Simulation summary

r²SCAN ΔSCF on r²SCAN+rVV10 geometries predicts that an N atom (in Cl5H5HfN3Si2; bonded to 2 H, Si and Hf; donating an H bond to Cl) of the adsorbed product of the step Hf-N-H* + Si2Cl6 → Hf-N-Si(SiCl3)Cl2* + HCl (earlier: HfCl4 binds at N-H and loses Cl as HCl, then NH3 replaces the grafted group's Cl with NH2, releasing HCl (three times); SiCl3 = trichlorosilyl) on NH₂- and NH-covered beta-phase Si₃N₄(0001) (6.0 and 6.0 per nm², respectively) (surface concentration Γ = 0.67 nm⁻²) (remark: not checked against measurements; the product may have lower forms) has a N 1s chemical shift referenced to the nitrogen atom bonded to 3 H in the free NH₃ molecule of -3.48 eV, an initial-state term of ΔEB(N 1s) relative to N attached to 3 H in NH₃ gas of -0.82 eV and a screening term in ΔEB(N 1s) relative to N bound to 3 H in NH₃(g) of -2.66 eV.

r²SCAN ΔSCF on r²SCAN+rVV10 geometries predicts that an N atom (bonded to 3 H, and to Hf of the surface; donating an H bond to O) of intact adsorbed NH3 on aminated m-HfO₂(001) with 3.8 bridging NH₂/nm² and 3.8 bridging OH/nm² (surface concentration Γ = 0.95 nm⁻²) (remark: not checked against measurements; the surface is metastable, as it has a lower form) has a N 1s chemical shift referenced to the nitrogen atom bonded to 3 H in the free NH₃ molecule of -0.49 eV, an initial-state term of ΔEB(N 1s) relative to N attached to 3 H in NH₃ gas of 1.46 eV and a screening term in ΔEB(N 1s) relative to N bound to 3 H in NH₃(g) of -1.95 eV.

r²SCAN ΔSCF on r²SCAN+rVV10 geometries predicts that an N atom (in C6H8N, which has no bond to the surface; bonded to 3 H and C; donating 3 H bonds to O) of reacted aniline (turned into C6H8N (with H from the slab, with no bond to the surface)) on GaN(0001) with OH (θ = 3/4) and H₂O (θ = 1/4) coadsorbed on separate top-layer Ga atoms (surface concentration Γ = 0.95 nm⁻²) (remark: not checked against measurements; the slab has an unscreened polarization field; the surface is metastable, as it has a lower form; other products may be lower) has a N 1s core-level shift (CLS) referenced to N bonded to 2 H and C in a free aniline molecule of 0.22 eV, an initial-state part of the N 1s shift (relative to N bonded to 2 H and C in gaseous aniline) of 1.54 eV and a final-state (screening) part of the N 1s shift (relative to N bonded to 2 H and C in gaseous aniline) of -1.32 eV.

PBEsol ΔSCF on r²SCAN+rVV10 geometries gives an N atom (bonded to 2 C and Hf; one of 3 alike) of intact adsorbed Hf(NEtMe)4 on a-Al₂O₃ (7.2 OH/nm²) (surface concentration Γ = 0.45 nm⁻²) (remark: not checked against measurements; one small patch, and a learned potential made the glass; the surface is metastable, as it has a lower form; at best metastable, as a reacted form is lower) a ΔBE(N 1s) relative to N bonded to 2 C and 1 Hf in Hf(NEtMe)4(g) of 0.14 eV.

RPBE ΔSCF on r²SCAN+rVV10 geometries predicts that an N atom (bonded to 2 C and Hf; one of 2 alike) of intact adsorbed Hf(NEtMe)4 on Ru(0001) slab with an ordered (2×2) overlayer of O adatoms in threefold hcp positions (¼ monolayer) (surface concentration Γ = 0.57 nm⁻²) (remark: not checked against measurements) has a core-level N 1s binding-energy shift (relative to N bonded to 2 C and Hf in gaseous Hf(NEtMe)4, after adding the adsorbate-free surface's work function) of 0.21 eV.